r²SCAN+rVV10 predicts that Ba$_{5}$Sb$_{4}$ [Cmce, orthorhombic] has a magnetic moment per atom of 0.00 μ_B/atom.